Task: estimate the PBEsol+DMFT result for the tetragonal LaNi₂SnP(100) surface (space group P4/nmm) (6.4 Å film).
Answer: max. long-lived d moment (PM state) 0.072 Bohr magnetons, maximum instantaneous local moment of a d shell 1.004 Bohr magnetons and mass enhancement factor 1.205

Q: What does PBEsol+DMFT give for V substituting for Mo in MoCo2Ni (space group I-4m2) (1 in 9)?
A: The max. long-lived d moment (PM state) is 0.443 Bohr magnetons and the maximum instantaneous local moment of a d shell is 1.867 Bohr magnetons.

Task: estimate the PBEsol+DMFT result for a film with its surfaces parallel to the (111) planes of K₂VBr₆ (about 12 Å thick (on the ordered crystal's own axes), with Rb for the outermost K).
Answer: max. long-lived d moment (PM state) 1.111 Bohr magnetons and maximum instantaneous local moment of a d shell 1.747 Bohr magnetons

Task: estimate the PBEsol+DMFT result for triclinic Sc₅Cu₅O₁₃ (space group P1).
Answer: max. long-lived d moment (PM state) 0.774 Bohr magnetons and maximum instantaneous local moment of a d shell 0.946 Bohr magnetons

Task: estimate the PBEsol+DMFT result for trigonal Ti₆N (space group P3̄1m).
Answer: max. long-lived d moment (PM state) 0.150 Bohr magnetons, maximum instantaneous local moment of a d shell 1.635 Bohr magnetons and mass enhancement factor 1.239

Q: What does PBEsol+DMFT give for tetragonal FeCoPt (space group I4mm)?
A: The max. long-lived d moment (PM state) is 2.213 Bohr magnetons and the maximum instantaneous local moment of a d shell is 2.595 Bohr magnetons.

Q: What does PBEsol+DMFT give for tetragonal LaFeIn₅ (space group P4/mmm) (remark: not the ground state)?
A: The max. long-lived d moment (PM state) is 1.234 Bohr magnetons and the maximum instantaneous local moment of a d shell is 2.069 Bohr magnetons.

Task: estimate the PBEsol+DMFT result for hafnium on the niobium site (site 1 of 2) in orthorhombic TiNb₃Mo₄ (space group Pmmm) (16.7% Hf).
Answer: max. long-lived d moment (PM state) 0.148 Bohr magnetons and maximum instantaneous local moment of a d shell 1.771 Bohr magnetons

Task: estimate the PBEsol+DMFT result for oxygen on the sulfur site in cubic CoSeS (space group P2₁3) (1 in 8).
Answer: max. long-lived d moment (PM state) 0.862 Bohr magnetons and maximum instantaneous local moment of a d shell 1.556 Bohr magnetons

Task: estimate the PBEsol+DMFT result for tetragonal WCrB₂ (space group I4₁md).
Answer: max. long-lived d moment (PM state) 0.249 Bohr magnetons, maximum instantaneous local moment of a d shell 1.891 Bohr magnetons and mass enhancement factor 1.197

Q: What does PBEsol+DMFT give for oxygen on the nitrogen site (site 1 of 3) in orthorhombic SrMg₂CrN₄ (space group Pmn2₁) (1 in 16)?
A: The max. long-lived d moment (PM state) is 0.948 Bohr magnetons and the maximum instantaneous local moment of a d shell is 1.861 Bohr magnetons.

Q: What does PBEsol+DMFT give for the alpha-TeVO₄(001) surface (6.0 Å film)?
A: The max. long-lived d moment (PM state) is 1.020 Bohr magnetons and the maximum instantaneous local moment of a d shell is 1.618 Bohr magnetons.

Task: estimate the PBEsol+DMFT result for Ni substituting for Ir in Hf2MnIr (space group Fm-3m) (1 in 8).
Answer: max. long-lived d moment (PM state) 0.287 Bohr magnetons and maximum instantaneous local moment of a d shell 1.754 Bohr magnetons

Task: estimate the PBEsol+DMFT result for a neutral zirconium vacancy (site 1 of 4) in triclinic Zr₄VCN₄ (space group P1) (30-atom cell).
Answer: max. long-lived d moment (PM state) 0.374 Bohr magnetons and maximum instantaneous local moment of a d shell 1.843 Bohr magnetons

Q: What does PBEsol+DMFT give for a film with its surfaces parallel to the (110) planes of Cs₂NaTiBr₆ (about 8 Å thick)?
A: The max. long-lived d moment (PM state) is 1.018 Bohr magnetons and the maximum instantaneous local moment of a d shell is 1.441 Bohr magnetons.

Task: estimate the PBEsol+DMFT result for the tetragonal Ir₂CuO₆(100) surface (space group P4₂/mnm) (4.5 Å film).
Answer: max. long-lived d moment (PM state) 0.442 Bohr magnetons, maximum instantaneous local moment of a d shell 0.949 Bohr magnetons and mass enhancement factor 1.466

Q: What does PBEsol+DMFT give for bismuth on the tungsten site in orthorhombic W₂MoReS₈ (space group Imm2) (1 in 4)?
A: The max. long-lived d moment (PM state) is 0.147 Bohr magnetons and the maximum instantaneous local moment of a d shell is 1.740 Bohr magnetons.

Task: estimate the PBEsol+DMFT result for hexagonal Zr₆FeGa₂ (space group P6̄2m).
Answer: max. long-lived d moment (PM state) 0.187 Bohr magnetons, maximum instantaneous local moment of a d shell 1.762 Bohr magnetons and mass enhancement factor 1.043

Task: estimate the PBEsol+DMFT result for VNi6Ge6 (space group P6/mmm).
Answer: max. long-lived d moment (PM state) 1.591 Bohr magnetons, maximum instantaneous local moment of a d shell 2.408 Bohr magnetons and mass enhancement factor 2.119

Task: estimate the PBEsol+DMFT result for a film with its surfaces parallel to the (101) planes of La₃Ti₂N₆ (about 8 Å thick (on the ordered crystal's own axes), with Cr for the outermost Ti).
Answer: max. long-lived d moment (PM state) 0.838 Bohr magnetons, maximum instantaneous local moment of a d shell 1.948 Bohr magnetons and mass enhancement factor 1.736

Task: estimate the PBEsol+DMFT result for palladium on the silver site in cubic Zr₃Ag (space group Pm3̄n) (12.5% Pd).
Answer: max. long-lived d moment (PM state) 0.017 Bohr magnetons and maximum instantaneous local moment of a d shell 0.832 Bohr magnetons

Q: What does PBEsol+DMFT give for the (010) surface of SrCuMnTe3 (space group P21/m) (8.3 Å film)?
A: The max. long-lived d moment (PM state) is 4.006 Bohr magnetons and the maximum instantaneous local moment of a d shell is 4.100 Bohr magnetons.

Q: What does PBEsol+DMFT give for the tetragonal Co₂Ni(100) surface (space group I4/mmm) (4.9 Å film)?
A: The max. long-lived d moment (PM state) is 1.491 Bohr magnetons, the maximum instantaneous local moment of a d shell is 1.828 Bohr magnetons and the mass enhancement factor is 4.016.

Q: What does PBEsol+DMFT give for monoclinic W₃MoGe₂Si₆ (space group C2/m)?
A: The max. long-lived d moment (PM state) is 0.053 Bohr magnetons and the maximum instantaneous local moment of a d shell is 1.667 Bohr magnetons.